Calculated properties

r²SCAN+U predicts that La2BiNiO6 [P21/c] has a magnetisation of 0.086 T and a spin polarisation at Fermi level of -29 %.

r²SCAN+U predicts that Ba2Ti2O5 [Imma] has a magnetisation of 0.17 T and a spin polarisation at Fermi level of 100 %.

r2SCAN meta-GGA gives EuNaP2S6 [P-1] a magnetisation of 0.30 T and a spin polarisation at Fermi level of 94 %.

r2SCAN meta-GGA gives CuPd4Fe3 [I4/mmm] a magnetisation of 1.19 T and a spin polarisation at Fermi level of -62 %.